Simulation summary

| crystal | space group | functional | average volume per atom [Å^3/atom] |
|---|---|---|---|
| Fe2V3SiN | Fd-3m, no. 227 | DFT (r2SCAN) | 10.9 |